Calculated properties

At the r2SCAN level, Ag at the Σ3 (110) twist grain boundary in bcc Mo (substituting for Mo, 2.37 solute atoms per nm²) shows a minimum Ag-Mo distance of 2.72 Å, a Bader partial charge on the Ag solute of -0.65 e and an expansion normal to the boundary relative to the clean boundary of 0.00 Å.